| compound | space group | functional | result |
|---|---|---|---|
| C12H14O2S | P21 | r2SCAN+rVV10 | average Bader charge of C 0.04 e; average Bader charge of H 0.05 e; average Bader charge of O -1.26 e; average Bader charge of S 1.32 e |
| Ba2IrTaO6 | Fm-3m | r2SCAN shifted to the HSE06 gap | long-wavelength refractive index 2.29; electronic dielectric constant 5.22; real refractive index (589 nm) 2.36; ν_d 23; threshold energy for direct absorption of 1 per micrometer 3.90 eV; calculated offset of the absorption onset above the band gap 0.64 eV |